MACE-MPA-0 (machine-learned potential) gives trigonal BaSr2Hf3O9 (space group P-3m1) a softest optical mode frequency at q = 0 (negative if unstable) of -111.6 cm⁻¹. SevenNet-0 (machine-learned potential) predicts that rhombohedral Cu3TeS3Cl (space group R3m) has a softest optical mode frequency at q = 0 (negative if unstable) of 45.64 cm⁻¹. optB86b-vdW gives galena (PbS) (space group Fm-3m) (+3.6% shear strain between [001] and [110]) a softest optical mode frequency at q = 0 (negative if unstable) of 72.08 cm⁻¹. SevenNet-0 (machine-learned potential) predicts that monoclinic Rb3TaNb2O9 (space group Cm) has a softest optical mode frequency at q = 0 (negative if unstable) of 54.91 cm⁻¹. DFT (PBEsol) predicts that tetragonal CdF2 (space group P4_2/mnm) (under 2.5 GPa) has a softest optical mode frequency at q = 0 (negative if unstable) of -44.10 cm⁻¹. GFN1-xTB (tight binding) gives willemite-II Si3N4 (uniaxial [111] strain of +2%) a softest optical mode frequency at q = 0 (negative if unstable) of 234.5 cm⁻¹. DFT (PBE) predicts that tetragonal Na3PO4 (space group I-42m) (same cell size and shape as Na3VO4) has a softest optical mode frequency at q = 0 (negative if unstable) of 139.7 cm⁻¹. DFT (PBEsol) gives orthorhombic Ca3SiSe (space group Imma) ((001)-plane biaxial strain: -2%) a softest optical mode frequency at q = 0 (negative if unstable) of -67.35 cm⁻¹. DFT (PBEsol) predicts that tetragonal CaCuSe2 (space group P4/mmm) has a softest optical mode frequency at q = 0 (negative if unstable) of -53.17 cm⁻¹. MACE-MPA-0 (machine-learned potential) predicts that cubic Ba2ZnMoO6 (space group Fm-3m) has a softest optical mode frequency at q = 0 (negative if unstable) of 94.71 cm⁻¹. DFT (PBEsol) gives BeO (space group P42/mnm) (-1% biaxial strain in the (001) plane) a softest optical mode frequency at q = 0 (negative if unstable) of 175.7 cm⁻¹ and an average electronic part of the relative permittivity of 3.045. Measurements on unstrained BeO (alpha, P63mc) find an electronic permittivity of 3 (300 K, approximate). SevenNet-l3i5 (machine-learned potential) gives ZrSiO4 (space group Cmmm) a softest optical mode frequency at q = 0 (negative if unstable) of 157.7 cm⁻¹. WC gives cubic VZn3 (space group Pm-3m) ((001)-plane biaxial strain: -4.5%) a softest optical mode frequency at q = 0 (negative if unstable) of 180.6 cm⁻¹. DFT (PBE) gives B2 ScRu (space group Pm-3m) (under uniaxial strain of -3.6% in the [001] direction, other dimensions fixed) a softest optical mode frequency at q = 0 (negative if unstable) of 219.7 cm⁻¹. optB88-vdW predicts that OsSb2 (space group Pnnm) has a softest optical mode frequency at q = 0 (negative if unstable) of 90.54 cm⁻¹. DFT (PBEsol) gives rhombohedral ZnScAlO4 (space group R3m) a softest optical mode frequency at q = 0 (negative if unstable) of 94.16 cm⁻¹. DFT (PBEsol) predicts that Cu2Al2S3Se (space group C2) has a softest optical mode frequency at q = 0 (negative if unstable) of 71.14 cm⁻¹. PET-OMat-S (machine-learned potential) gives MnFeCo6 (space group P4/mmm) a softest optical mode frequency at q = 0 (negative if unstable) of 148.8 cm⁻¹. DFT (PBEsol) predicts that trigonal Ga3AlN4 (space group P3m1) ((0001)-plane biaxial strain: +3%) has a softest optical mode frequency at q = 0 (negative if unstable) of 109.3 cm⁻¹. rigid-ion Morse (force field) gives tetragonal Ca2ZrTiO6 (space group P4/mmm) a softest optical mode frequency at q = 0 (negative if unstable) of -36.33 cm⁻¹. PET-OMat-S (machine-learned potential) gives cubic Nb4GeC3 (space group P-43m) a softest optical mode frequency at q = 0 (negative if unstable) of 74.76 cm⁻¹. DFT-LDA gives hexagonal BSb (space group P6_3/mmc) a softest optical mode frequency at q = 0 (negative if unstable) of -83.73 cm⁻¹. r2SCAN meta-GGA predicts that NaCl-type CsBr ((001) biaxial strain, ε∥ = -4.5%, ε⊥ = 0) has a softest optical mode frequency at q = 0 (negative if unstable) of 68.26 cm⁻¹. MACE-MPA-0 (machine-learned potential) predicts that trigonal MgSnN2 (space group P3m1) (under 8 GPa) has a softest optical mode frequency at q = 0 (negative if unstable) of 120.4 cm⁻¹.